{"compound": "N_O-H complex near the a-SiO2/a-InGaZnO4 interface", "system": "distance from interface 2 into the amorphous InGaZnO4: 1.1 Å", "method": "r2SCAN", "remark": "one site in one model; not checked against measurements", "Eb (positive if bound) vs. interstitial H 6.0 Å into amorphous InGaZnO4, EF at the valence band maximum of amorphous InGaZnO4 [eV]": 0.05, "binding energy (positive if bound) relative to interstitial H 6.0 Å into the amorphous InGaZnO4, Fermi level at mid-gap of amorphous InGaZnO4 [eV]": 0.54, "binding energy (positive if bound) relative to interstitial H 6.0 Å into the amorphous InGaZnO4, Fermi level at the CBM of amorphous InGaZnO4 [eV]": 0.54}